Calculated properties

silanol-terminated SiO2(101) in the α-cristobalite structure, αOH = 4.9 OH/nm² (single silanols only), reaction O-VO(OiPr)2* + H → O-VO(OiPr)* + iPrOH (ligand's removal by a hydrogen atom; following O-H* + VO(OiPr)3 → O-VO(OiPr)2* + iPrOH; the grafted V is bonded to one O of the surface), A = 1.63 nm² per surface cell; HSE06-D3(BJ)//r2SCAN+rVV10 (remark: not checked against measurements); adsorption energy before reaction (negative if bound): -0.02 eV; reaction energy (from the separated reactants to the separated products): -1.39 eV; reaction energy (from the separated reactants to the adsorbed products, before desorption): -2.49 eV; desorption energy of the gaseous product: 1.10 eV
H-terminated Ge(110) (one H per surface Ge atom), etch step (*Ge)(*GeH)2Ge• + C2F6(g) → (*Ge)(*GeH)2GeF + CF3(CF2)(g) (the dangling bond taking F from C2F6), simulation cell of 1.36 nm²; HSE06-D3(BJ)//r2SCAN+rVV10 (remark: not checked against measurements); adsorption energy before reaction (negative if bound): -0.17 eV; reaction energy (from the separated reactants to the separated products): 0.52 eV; reaction energy (from the separated reactants to the adsorbed products, before desorption): 0.31 eV; desorption energy of the gaseous product: 0.21 eV
bare Si(100) surface, p(2×2) buckled-dimer reconstruction, reaction Sn(NMe2)4 → Sn(NMe2)3* + NMe2* (dissociative adsorption), in-plane supercell area of 1.18 nm²; HSE06-D3(BJ)//r2SCAN+rVV10 (remark: not checked against measurements); adsorption energy before reaction (negative if bound): -2.01 eV; reaction energy (from the separated reactants to the product): -5.36 eV; reaction energy (from the separated reactants to the product, at the best site found): -5.69 eV
surface-fluorinated α-Al2O3(0001), 15.3 F nm⁻², ligand transfer F* + AlCl(CH3)2 → CH3* + AlFCl(CH3), which hands CH3 to a top Al atom (originally bonded to 3 O and 3 F; already with 1 CH3 in place of as many F), surface area of 1.37 nm² per cell; RPBE//r2SCAN+rVV10 (remark: not checked against measurements); adsorption energy before reaction (negative if bound): 0.23 eV; reaction energy (from the separated reactants to the separated products, in the surface's lowest form found): 1.45 eV